Computed values

silicon, monovacancy complexed with gallium at a substitutional site (Va_Si–Ga_Si), charge 0, spin 1/2, about Cs symmetry, nucleus: Si with 3 Si at 2.34 to 2.35 Å, with the most spin by r2SCAN on HSE06 geometries (remark: the isotropic part lacks core polarization) => isotropic ²⁹Si hyperfine coupling a -331 MHz, axial ²⁹Si hyperfine coupling b (A∥ = a + 2b) -53.6 MHz